Calculated properties

When the initial uptake of bis(2,4-dimethylpentadienyl)ruthenium with no inhibitor on H-passivated Si(100)-2×1 surface (one H per dimer atom) relative to amorphous SiO2 with 4.1 OH groups per nm² (precursor at 10 Pa) is calculated with transition-state theory on HSE06-D3(BJ)//r2SCAN+rVV10 (no better than guessing on published processes) (remark: r2SCAN+rVV10 missed its lab check on sticking probabilities; first steps on ideal surfaces, not a film's selectivity; one patch of a glass that a learned potential made; the slab has a lower form; this approach missed its lab check on selectivity; uptake on H-terminated Si may be too low; uptake on SiO2 is rough), the uptake-rate ratio of hydrogen-passivated silicon to SiO2 at 250 °C (log10 scale) is -3.2 and the uptake-rate ratio of hydrogen-passivated silicon to SiO2 at 350 °C (log10 scale) is -2.5.